Ca3MgSi2O8 (P21/c): calculated and measured properties

Thermal expansion at 300 K
- calculated, a learned potential, quasi-harmonic to first order, on a structure that the potential relaxed and DFT didn't: 8.2 10⁻⁶/K
- calculated, r2SCAN: 10.8 10⁻⁶/K
- calculated, r2SCAN, quasi-harmonic to first order: 10.4 10⁻⁶/K
- experiment: 13.4 10⁻⁶/K (merwinite, 273 to 1473 K)

Formation energy
- calculated, r2SCAN: -3.255 eV/atom
- calculated, HSE06: -3.086 eV/atom
- experiment: -1067.3 kcal/mol, or -3.3059 eV/atom (formation enthalpy, merwinite, single crystal, 298 K)

Density
- calculated, r2SCAN: 3.33 g/cm³
- calculated, HSE06: 3.31 g/cm³
- experiment: 3.33 g/cm³ (merwinite)